Crystal & Space group & Theory & ΔH$_f$ [eV atom⁻¹] \\
\hline
Li3Y2IrI4 & R-3m & r2SCAN+rVV10 & -1.24 \\
ammonia gallane (Ga(NH$_3$)H$_3$) & R3m & r2SCAN+rVV10 & -0.17 \\
Mg1 S2 Sn1 & I4$_1$/amd & r2SCAN+rVV10 & -0.97 \\
BaGaH5 & P21212 & DFT-r2SCAN & -0.31 \\
H1 Mn1 Rh2 & I$\bar{4}$m2 & DFT-r2SCAN & -0.18 \\
K1 Li1 S3 Ti1 & C2/c & DFT-r2SCAN & -1.58 \\
SbAsI3Br3 & R3 & r2SCAN+rVV10 & -0.41 \\
Ag1 O2 Sr1 & P4/mmm & DFT-r2SCAN & -1.66 \\